[MACE-MPA-0 (machine-learned potential)] HfPd2In (P4/mmm, tetragonal), (001) in-plane biaxial strain of +1.6% (remark: without LO-TO splitting): highest optical phonon frequency at Γ = 150 cm^-1